Simulation summary

Al1 Cl2 Cr1 O2 [Pmm2, orthorhombic], +3% uniaxial strain along [010], other dimensions held by rev-vdW-DF2 (remark: doubtful) → directional harmonic mean hole mass ⟨1/mh*⟩⁻¹ 1.158 mₑ